Calculated properties

Within r²SCAN+rVV10, SiMe3Cl adsorbed on amorphous SiO2 with 2.1 OSiMe3 and 2.1 OH per nm² (not dissociated, surface concentration 0.69E14 cm-2) (remark: one small patch, and a learned potential made the glass) is found to have a min. d(H···Cl), H-bond with surface O-H as the donor of 2.40 Å and a largest change in Si-Cl bond length on adsorption of 0.031 Å.
Within HSE06 on r²SCAN+rVV10 geometries, charge-compensated Y/Ce co-doped polar orthorhombic HfO₂ (Pca2_1) with Y on 6.25% and Ce on 3.12% of cation sites and vacancies on 1.56% of O sites (zero stress, one Hf₂₉Y₂CeO₆₃ SQS supercell, coherent switching, oxygen moving across the cation planes, Pbcm pathway) is found to have a theoretical bandgap energy (at the transition state) of 3.4 eV.
an Hf atom inserted into amorphous TaN (largest interstitial voids as initial sites, relaxed, arithmetic mean over sites) was studied in DFT (r2SCAN) (remark: this method missed its lab check; a learned potential made the glass; single hops understate the barrier to diffusion), where its lowest barrier for a single hop equals 2.28 eV and its solution energy at the saddle point of the lowest-barrier hop, relative to bulk Hf equals 1.44 eV.
CH₃CCH₂N(CH₃)CH₃* → N(CH₃)₂* + CH₃CCH₂* on Ni/Si-terminated NiSi(111) was studied in rev-vdW-DF2 (remark: this method missed its lab check), where its Ea from the adsorbed reactant equals 1.02 eV.
monoclinic HfO₂, space group P21/c, with Ti substituted on 6.25% of the cation sublattice (on a (001) polar-phase template at -1% epitaxial strain, in its own energetically favored orientation, one Hf₃₀Ti₂O₆₄ quasirandom configuration) was studied in DFT-LDA (remark: not checked against measurements), where its ΔE vs. polar Pca21 film equals -46.2 meV per formula unit.
An O atom (bonded to 2 In and 1 Ga; 3.63 Å from the defect) at an O vacancy holding one H (charge +1; as H on metal; the missing O was bonded to 2 In and 2 Zn; nearest metals Zn at 1.9 Å, In at 2.0 Å, In at 2.4 Å, Zn at 2.5 Å and Zn at 3.8 Å) in InGaZnO₄ in the amorphous phase was studied in HSE06 on r²SCAN geometries (remark: such values missed their lab check; a learned potential made the glass), where its ¹⁷O quadrupolar coupling constant C_Q equals 4.44 MHz.
Within LC-ωPBE-D3(BJ)/SMD//B3LYP-D4, aqueous Si–N hydrolysis of the Si(NHSiH₃)₂(NH₂)-NH₂ cluster model of SiN_x with water as the attacking species (associative mechanism, in pure water, 3 extra water molecules treated explicitly) (remark: this method missed its lab check) is found to have a free energy of the pre-reaction complex with respect to the isolated reactants at 25 °C of 14.3 kJ mol⁻¹, a relative Gibbs energy of TS1 (Si-O formation, 25 °C, separated reactants taken as zero) of 76.8 kJ mol⁻¹, a ΔG(INT) vs. separated reactants (adduct, 25 °C) of -7.7 kJ mol⁻¹, a ΔG(isolated reactants → transition state 2) for cleavage of the Si–N bond at 25 °C of -1.4 kJ mol⁻¹ and a Gibbs free energy change from the separated reactants to the product complex at 25 °C of -37.9 kJ mol⁻¹.
Within harmonic transition-state theory on optB88-vdW//rev-vdW-DF2, the reaction CH2CCH2* → CH2CCH* + H* on Si-terminated NiSi2(111) (remark: the same calculation in rev-vdW-DF2 missed its lab check on barriers) is found to have a log10 of the rate constant of the forward reaction in s⁻¹ at 200 °C of -2.0, a log10 of the rate constant of the forward reaction in s⁻¹ at 300 °C of 0.7, a log10 of the rate constant of the forward reaction in s⁻¹ at 400 °C of 2.6, a log10(k_rev/s⁻¹) at 300 °C, per site at unit coverages of 6.2 and a log10 of the reaction probability per incident gas molecule at 300 °C of -0.8.
The etch step *WO + *F → WOF(g) (the W is an adatom, and takes F from the terrace) on W(110) with 3.5 F per nm² on its terrace (1.13 nm² cell) was studied in rev-vdW-DF2//r²SCAN+rVV10 (remark: not checked against measurements; a higher saddle may lie on the way; the open-shell product is less sure; the saddle may be that of another motion), where its overall activation energy with desorption included, taken as the largest climb from any state to a later one equals 6.29 eV.
A Ga atom (neighbours O at 1.85, 1.86, 1.91 and 1.92 Å; nearest metal Ga at 3.18 Å; 2.85 Å from the defect) at an O vacancy (charge +2; the missing O was bonded to 2 Ga and 1 Zn; nearest metals Ga at 2.0 Å, Zn at 2.4 Å, Ga at 2.9 Å, Ga at 3.0 Å and Ga at 3.1 Å) in amorphous gallium zinc oxide with an atomic Ga:Zn ratio of 5:1 was studied in r²SCAN ΔSCF (remark: not checked against measurements; a learned potential made the glass; includes a lasting rearrangement of the glass; without the cell's charged background, about 0.2 eV higher per unit of positive charge), where its Ga 2p BE shift vs. mean Ga BE of the defect-free film equals 0.79 eV.
Within r²SCAN+rVV10//rev-vdW-DF2, an adlayer of dmbd on Al-terminated RuAl(100) (1.07 nm² cell, dmbd: 2,3-dimethylbutadiene) (remark: not checked against measurements; a forced packing, past saturation) is found to have a ΔE_ads per adsorbate (mean, 3.7 nm^-2, negative = exothermic) of -0.90 eV and a ΔE_ads per adsorbate (mean, 4.7 nm^-2, negative = exothermic) of -0.46 eV.
Nitrogen incorporated on the oxygen sublattice in ordered Hf₀.₅Zr₀.₅O₂ in Pc (polar orthorhombic phase, Hf and Zr in alternate (001) planes, charge 0, spin 1/2, on the O site with 2 Hf and 1 Zr at a mean 2.11 Å, about C1 symmetry, nucleus: Hf with 1 N at 2.10 Å and 6 O at 2.11 to 2.24 Å, 2.1 Å from the atom with the most spin) was studied in r²SCAN on HSE06 geometries (remark: this charge is never the stable one), where its Voronoi spin population of the atom equals -0.005 electrons.
Within ωB97X-D3(BJ), the gas-phase silylation Rh(cod)Cp + SiH4 → Rh(SiH3)(cod) + CpH (cod: 1,5-cyclooctadiene) is found to have a singlet TS entropy with respect to the isolated reactants (step 2 of 2, 298 K, 1 bar) of -139.0 J/(mol K) and a zero-point vibrational energy (ZPVE) of the transition state relative to the separated reactants for singlet step 2 of 2 of 0.7 kJ mol⁻¹.
Within ωB97M-V//r²SCAN+rVV10, the reaction O-H* + Ru(tmm)(CO)3 → O-Ru(CO)3(tmm·H)* (Ru(tmm)(CO)3 = tricarbonyl(trimethylenemethane)ruthenium) at a full inhibitor layer of butanethiol (bound by BuSH + OH* → C4H9S* + H2O; 3.0 per nm²) on hydroxylated monoclinic ZrO2(-111), with 4.5 bridging OH per nm² (1.33 nm² cell) (remark: not checked against measurements; other bonds change too) is found to have a final-state energy with products adsorbed, relative to reactants at infinite separation of 0.06 eV.
Sb on N's site in β-Si3N4 in P63/m (on the N site with 3 Si neighbours at a mean 1.74 Å, net spin 1 μB at charge +1 and 0 μB at charge 0) was studied in DD-r²SCAN + one-dimensional multiphonon theory with HSE06 coupling (remark: it has rearranged away from the named sites; one charge is never the lowest (negative U); from an extrapolated curve; other routes probably dominate; such values missed their lab check badly, and real capture can be far faster), where its hole capture cross-section σp at 300 K via direct multiphonon emission, defect charge q = 0 before capture equals 3.7e-21 cm².
Within transition-state theory on HSE06-D3(BJ)//r²SCAN+rVV10, the reaction O-H* + MoO2Cl2 → O-MoO2Cl* + HCl at a full inhibitor layer of bis(dimethylamino)dimethylsilane (bound by SiMe2(NMe2)2 + H* → SiC4H12N* + C2H7N; 2.0 per nm²) on a-TiO₂ (4.1 OH/nm²) (10 Pa gas pressure, 1.46 nm² cell) (remark: not checked against measurements; one patch of a glass that a learned potential made; with estimated vibrations) is found to have a log₁₀ of the net reaction rate per surface site (s⁻¹) at 250 °C, side reactions ignored of 0.6, a log₁₀ of the net reaction rate per surface site (s⁻¹) at 400 °C, side reactions ignored of 0.5 and a log₁₀ of the net reaction rate per surface site (s⁻¹) at 550 °C, side reactions ignored of 0.4.